Simulation summary

| formula | symmetry | theory | bulk modulus [GPa] |
|---|---|---|---|
| tetragonal Ni1 Ru1 Si4 | P4/mmm | r2SCAN meta-GGA | 170 |